First-principles data

β′-MoO3 [P21/c], Co substituting for Mo (site 1 of 2), 1 in 8 by r2SCAN => net magnetic moment of the simulation cell (spin only) 3 μ_B, largest local magnetic moment (spin contribution) 1.310 μ_B
Ca2H3Br [P-3m1, no. 164], neutral vacancy on the bromine sublattice, supercell size: 54 atoms by PBEsol+D3(BJ) => net magnetic moment of the simulation cell (spin only) 1.002 μ_B, largest local magnetic moment (spin contribution) 0.023 μ_B
Sn2Sr6O [P2_1/c, no. 14], neutral vacancy on the strontium sublattice (site 2 of 3), supercell size: 36 atoms by PBEsol (remark: doubtful) => net magnetic moment of the simulation cell (spin only) 2 μ_B
HgCu2SiS2Se2 [Fmm2, no. 42], substitutional iron on the silicon site, 1-in-4 replacement by PBEsol (remark: doubtful: the moment doesn't fit the electron count, so bands are partly filled on this k-mesh) => net magnetic moment of the simulation cell (spin only) 3.333 μ_B, largest local magnetic moment (spin contribution) 2.728 μ_B
GaN (gallium nitride), substitutional tellurium on the gallium site, 1-in-18 replacement by r2SCAN => net magnetic moment of the simulation cell (spin only) 1 μ_B, largest local magnetic moment (spin contribution) 0.176 μ_B
CdAt2, neutral vacancy on the cadmium sublattice in a sheet, supercell size: 36 atoms by r2SCAN => net magnetic moment of the simulation cell (spin only) 2 μ_B, largest local magnetic moment (spin contribution) 0.170 μ_B
Ag4TeO4S [P2_13, no. 198], substitutional molybdenum on the silver site (3-fold site), 1-in-16 replacement by PBEsol+SOC (remark: doubtful: the moment doesn't fit the electron count, so bands are partly filled on this k-mesh) => net magnetic moment of the simulation cell (spin only) 4.741 μ_B, largest local magnetic moment (spin contribution) 3.244 μ_B, largest single-atom μ_orb (magnitude) 0.033 μ_B
Ag2HgSnSe4 [Pmn21], Fe substituting for Ag, 1 in 8 by PBEsol (remark: doubtful: the moment doesn't fit the electron count, so bands are partly filled on this k-mesh) => net magnetic moment of the simulation cell (spin only) 3.25 μ_B, largest local magnetic moment (spin contribution) 2.869 μ_B
PtInAgO4 [Imma, no. 74], substitutional lead on the indium site, 1-in-4 replacement by LDA (remark: doubtful) => net magnetic moment of the simulation cell (spin only) 0.002 μ_B, largest local magnetic moment (spin contribution) 0.000 μ_B
orthorhombic indium monosulfide, substitutional chromium on the sulfur site, 1-in-16 replacement by SCAN+rVV10 => net magnetic moment of the simulation cell (spin only) 4.002 μ_B, largest local magnetic moment (spin contribution) 3.889 μ_B
Mg3V2O8 (magnesium orthovanadate) [Cmce, no. 64], substitutional germanium on the vanadium site, 1-in-4 replacement by PBEsol => net magnetic moment of the simulation cell (spin only) 1 μ_B, largest local magnetic moment (spin contribution) 0.261 μ_B
1T-HfS2 [P-3m1], Gd substituting for Hf, 1 in 9 by HSE06+D3(BJ) (remark: doubtful) => net magnetic moment of the simulation cell (spin only) 6.25 μ_B, largest local magnetic moment (spin contribution) 6.963 μ_B
chalcopyrite CdGeAs2 [I-42d], Cr substituting for Ge, 25% Cr by CAM-B3LYP => net magnetic moment of the simulation cell (spin only) 2 μ_B, largest local magnetic moment (spin contribution) 2.995 μ_B
AlCd2LiSe4 [I-4, no. 82], substitutional tin on the aluminum site, 1-in-5 replacement by PBEsol => net magnetic moment of the simulation cell (spin only) 0.926 μ_B, largest local magnetic moment (spin contribution) 0.149 μ_B
scheelite lutetium orthovanadate, substitutional strontium on the lutetium site, 1-in-4 replacement by r2SCAN+D3(BJ) => net magnetic moment of the simulation cell (spin only) 1 μ_B, largest local magnetic moment (spin contribution) 0.168 μ_B
B3 magnesium telluride, substitutional sodium on the magnesium site, 1-in-16 replacement by mBJ (remark: doubtful) => net magnetic moment of the simulation cell (spin only) 1 μ_B
NbTlOF4 [C2, no. 5], substitutional zirconium on the niobium site, 1-in-4 replacement by r2SCAN (remark: doubtful) => net magnetic moment of the simulation cell (spin only) 0.104 μ_B, largest local magnetic moment (spin contribution) 0.049 μ_B
AlGa2In5N8 [P3m1, no. 156], substitutional carbon on the nitrogen site (site 2 of 8), 1-in-24 replacement by AK13 (remark: doubtful) => net magnetic moment of the simulation cell (spin only) 0.916 μ_B, largest local magnetic moment (spin contribution) 0.292 μ_B
ordered AlP0.25As0.75 [Pm, no. 6], neutral vacancy on the aluminum sublattice (site 3 of 4), supercell size: 32 atoms by LDA (remark: doubtful: the moment doesn't fit the electron count, so bands are partly filled on this k-mesh) => net magnetic moment of the simulation cell (spin only) 1.397 μ_B, largest local magnetic moment (spin contribution) 0.399 μ_B
InAs (indium arsenide), neutral vacancy on the arsenic sublattice, supercell size: 32 atoms by vdW-DF-C09 (remark: doubtful) => net magnetic moment of the simulation cell (spin only) 0.000 μ_B, largest local magnetic moment (spin contribution) 0.000 μ_B
LaK2O6I [Fm-3m, no. 225], neutral vacancy on the iodine sublattice, supercell size: 40 atoms by r2SCAN+rVV10 => net magnetic moment of the simulation cell (spin only) 0.999 μ_B, largest local magnetic moment (spin contribution) 0.062 μ_B
Ca3MnN3 [Cmcm], C substituting for N (5-fold site), 1 in 12 by LDA+U => net magnetic moment of the simulation cell (spin only) 0.999 μ_B, largest local magnetic moment (spin contribution) 2.069 μ_B
ε-iron monosilicide, substitutional germanium on the iron site, 1-in-16 replacement by PBEsol => net magnetic moment of the simulation cell (spin only) 2 μ_B, largest local magnetic moment (spin contribution) 0.422 μ_B
In7P5Sb2 [Cm], Fe substituting for In (site 6 of 7), 1 in 21 by PBEsol (remark: doubtful: the moment doesn't fit the electron count, so bands are partly filled on this k-mesh) => net magnetic moment of the simulation cell (spin only) 4.333 μ_B, largest local magnetic moment (spin contribution) 3.005 μ_B
wolframite-type nickel molybdate, substitutional calcium on the molybdenum site, 12.5% Ca-doped by r2SCAN (remark: not the ground state) => net magnetic moment of the simulation cell (spin only) 12 μ_B, largest local magnetic moment (spin contribution) 1.621 μ_B
WTaSSe3 [Cm, no. 8], substitutional vanadium on the tantalum site (next to 1 S and 5 Se), 1-in-4 replacement by HSE12 => net magnetic moment of the simulation cell (spin only) 1.958 μ_B, largest local magnetic moment (spin contribution) 1.870 μ_B
TaVO5 [Pnma], Al substituting for V, 1 in 4 by PBEsol+SOC => net magnetic moment of the simulation cell (spin only) 1.908 μ_B, largest local magnetic moment (spin contribution) 0.217 μ_B, largest single-atom μ_orb (magnitude) 0.002 μ_B
matlockite-type BaFI [P4/nmm, no. 129], substitutional sulfur on the iodine site, 25% S-doped by SCAN => net magnetic moment of the simulation cell (spin only) 1 μ_B, largest local magnetic moment (spin contribution) 0.523 μ_B
AlIn6P5Sb2 [R3m, no. 160], substitutional sulfur on the phosphorus site (site 2 of 5), 20% S-doped by optB88-vdW (remark: doubtful) => net magnetic moment of the simulation cell (spin only) 0.074 μ_B, largest local magnetic moment (spin contribution) 0.015 μ_B
Co5CuAl6 [Cmmm], Mn substituting for Co (site 3 of 3), 10% Mn by BEEF-vdW (remark: doubtful) => net magnetic moment of the simulation cell (spin only) 1.849 μ_B
TiNa2GeO5 [P4/nmm, no. 129], neutral interstitial hydrogen atom, supercell size: 36 atoms by PBEsol => net magnetic moment of the simulation cell (spin only) 1 μ_B, largest local magnetic moment (spin contribution) 0.336 μ_B
fluorite-type platinum dialuminide [Fm-3m, no. 225], substitutional iron on the platinum site, 1-in-16 replacement by PBEsol (remark: doubtful) => net magnetic moment of the simulation cell (spin only) 1.251 μ_B